DFT results

compound	symmetry	theory	result
BSe	R-3m	optB86b-vdW	V/N 16.3 Å3/atom
BaPbGe	Pnma	r²SCAN	calculated band-gap energy 0.32 eV